First-principles data

Formula & Space group & System & Theory & Remark & Result \\
\hline
cubic ScN & - & (110) surface plane, 6.4 Å thin film & SevenNet-l3i5 (machine-learned potential) & - & surface energy σ 2.36 J/m2 \\
BaMg$_{2}$Tl & Fm$\bar{3}$m, no. 225 & (110) surface plane, 10.8 Å thin film & DFT-r2SCAN & - & calculated E$_{g}$ 0.00 eV \\
CdHgSTe & R3m & (11-20) surface, 8.7 Å film & DFT-r2SCAN & - & E$_{vac}$ − E$_{VBM}$ 5.59 eV \\
PbCdTe$_{2}$ & R$\bar{3}$m, no. 166 & - & DFT-PBE & doubtful & electronic density of states near the Fermi level (within about 0.4 eV) 0.149 states/eV per atom \\